Crystal  Symmetry  System  Method  Remark  κl,b (350 K, BTE, r2SCAN, mass substitution on one element) [W/(m·K)]  r²SCAN Boltzmann transport lattice thermal conductivity κ_lat along c at 350 K with an artificial mass for one element [W/(m·K)]
strontium hafnium phosphide (SrHfP₂)  R3̄m, rhombohedral  temperature: 350, mass of: Hf, mass: 91.2  Boltzmann equation in r²SCAN, with Hf's mass set to 91.2  without scattering by electrons; metallic, and in good metals electrons carry most of the heat; the lattice part leaves out scattering by electrons, so may be too high  9.18  8.76